bare wurtzite ZnO(10-10), surface O atom (bonded to 3 Zn, and to Mo of the adsorbate; 0.1 Å above the adsorbate-free surface's top heavy atom) beside intact adsorbed MoO2Cl2, coverage 0.75 per nm²; r²SCAN+rVV10 (remark: partly dissociated, with a bond stretched by over 18%; at best metastable, as a reacted form is lower); shortest bond length O-Zn 2.07 Å; longest bond length O-Zn 2.15 Å; bond length O-Mo (to the adsorbate) 1.91 Å